Simulation summary

When the WSTe/MoSi2N4 vdW heterojunction is calculated with r²SCAN+rVV10 with HSE06 band edges, the electron barrier from the lower sheet into the upper is 0.664 eV.
We ran r²SCAN+rVV10 with HSE06 band edges on the GaTe/ZrS3 vdW heterojunction and found that its electron barrier from the lower sheet into the upper is 1.00 eV.
We ran r²SCAN+rVV10 with HSE06 band edges on the MgCl2/GaTe vdW heterojunction and found that its electron barrier from the lower sheet into the upper is 1.70 eV.
We ran r²SCAN+rVV10 with HSE06 band edges on the MoTeS/ZrSeS vdW heterojunction and found that its electron barrier from the lower sheet into the upper is 0.114 eV.
We ran r²SCAN+rVV10 with HSE06 band edges on the MoSSe/MoSe2 vdW heterojunction and found that its electron barrier from the lower sheet into the upper is 0.175 eV.
When the GaTe/PtTe2 vdW heterojunction is calculated with r²SCAN+rVV10 with HSE06 band edges, the electron barrier from the lower sheet into the upper is 0.308 eV.
When the GeH/MoS2 vdW heterojunction is calculated with r²SCAN+rVV10 with HSE06 band edges, the electron barrier from the lower sheet into the upper is 1.02 eV.
When the Bi2Te3/GaSe vdW heterojunction is calculated with r²SCAN+rVV10 with HSE06 band edges, the electron barrier from the lower sheet into the upper is -1.64 eV.
When BiITe on PtSeS is calculated with r²SCAN+rVV10 with HSE06 band edges, the electron barrier from the lower sheet into the upper is -0.143 eV.
We ran r²SCAN+rVV10 with HSE06 band edges on the SnSb2Te4/Bi2Te3 vdW heterojunction (remark: unreliable, as it has next to no gap) and found that its electron barrier from the lower sheet into the upper is 0.567 eV.
We ran r²SCAN+rVV10 with HSE06 band edges on the W0.75Mo0.25Se2/PtSeS vdW heterojunction and found that its electron barrier from the lower sheet into the upper is 0.905 eV.
When the phosphorene/In2Se3-tet vdW heterojunction is calculated with r²SCAN+rVV10 with HSE06 band edges, the electron barrier from the lower sheet into the upper is 0.163 eV.
When the YOBr/In2Se3-tet vdW heterojunction is calculated with r²SCAN+rVV10 with HSE06 band edges, the electron barrier from the lower sheet into the upper is 1.84 eV.
We ran r²SCAN+rVV10 with HSE06 band edges on the MoSTe/W0.75Mo0.25Te2 vdW heterojunction and found that its electron barrier from the lower sheet into the upper is 0.320 eV.
When the PtTe2/W0.25Mo0.75S2 vdW heterojunction is calculated with r²SCAN+rVV10 with HSE06 band edges, the electron barrier from the lower sheet into the upper is 0.0838 eV.
We ran r²SCAN+rVV10 with HSE06 band edges on the ZrS2/ZrSeS vdW heterojunction and found that its electron barrier from the lower sheet into the upper is -0.138 eV.